Simulation summary

Compound & Space group & System & Method & Remark & Result \\
\hline
Cu2FeSiSe4 & Fmm2 & Sb substituting for Si, 1 in 4 & r2SCAN & doubtful: the moment doesn't fit the electron count, so bands are partly filled on this k-mesh & net spin magnetisation per cell 0.603 Bohr magnetons; largest local spin magnetic moment μ_spin 3.393 Bohr magnetons \\
(11-20)-oriented BaSrPtSi surface & R3m, no. 160 & 6.4 Å thin film & r2SCAN & - & E_surf 0.63 J/m^2 \\
Na2Li2Ta3NbTe8 & Cm, no. 8 & - & PBEsol & doubtful & electron band mass 0.43 mₑ \\
(11-20)-oriented Ca2AuO2Br surface & R-3m, no. 166 & 5.7 Å thin film & WC & - & electron affinity 1.46 eV \\
ZrAg2In & Fm-3m, no. 225 & neutral In vacancy defect, 32-atom supercell & PBEsol & - & DOS near E_F (about ±0.4 eV) 0.383 states/eV per atom \\
SrNiCu2 & R-3m & - & PBEsol & - & softest optical mode frequency at q = 0 (negative if unstable) 69.61 cm^-1 \\
SiC2N4 & Pn-3m, no. 224 & Be-on-C substitution, 1-in-16 replacement & SevenNet-0 (machine-learned potential) & - & substitution energy 1.89 eV \\
WMoS3Se & Cm, no. 8 & neutral Mo self-interstitial, 36-atom cell, chemical potentials of the pure elements & rVV10 & - & defect formation energy 3.86 eV \\